compound, case, functional, remark, log10 of the rate constant (s⁻¹) from the adsorbed state at 25 °C, log10 of the rate constant (s⁻¹) from the adsorbed state at 250 °C, log10 of the rate constant (s⁻¹) from the adsorbed state at 600 °C
"Si(110), with one H on each top Si atom", "etch step I(g) → I (on its neighbour Si), with the surface's Si-Si parted (the first reaction of I• near the Si-Si chain bond of (*Si)(*SiH)2SiI), 1.25 nm² cell", transition-state theory on r2SCAN+rVV10, this method missed its lab check on barriers; a barrierless path may exist; another bond may react more easily; semilocal DFT tends to lower or remove radicals' barriers, 8.7, 10.5, 11.5